DFT results

r2SCAN meta-GGA gives monoclinic Mn2Rh3Pt4 (C2/m) a mean Mn Bader volume of 9.7 Å^3, a mean Rh Bader volume of 14.5 Å^3 and a mean Pt Bader volume of 16.9 Å^3. r2SCAN meta-GGA predicts that La2Cu2Si3 (Cmcm) has a mean La Bader volume of 21.4 Å^3, a mean Cu Bader volume of 15.2 Å^3 and a mean Si Bader volume of 21.2 Å^3. r2SCAN meta-GGA predicts that Y10Mg3Ni (P63/mmc) has a g(E_F) of 1.03 per eV per atom. r2SCAN meta-GGA predicts that orthorhombic Ta2PtAl (Immm) has a bare plasma frequency ω_pl of 5.83 eV, an rms electron group velocity at E_F of 6.11 ×10⁵ m/s, a resistivity–mean free path product (ρλ) of 10.1 ×10⁻¹⁶ Ω m², a minimum plasma frequency of 3.54 eV, a highest plasma frequency ω_p in any direction of 6.80 eV and a ρλ along the most favorable axis of 7.75 ×10⁻¹⁶ Ω m².